DFT results

MgTi4InN2 (space group P-6m2) | PBEsol | elastic constant C33 233.0 GPa | elastic constant C44 79.24 GPa | Poisson's ratio (Hill average) 0.226 | longitudinal speed of sound in a polycrystal 6.788 km/s | transverse speed of sound in a polycrystal 4.038 km/s | elastic Debye temperature 549.4 K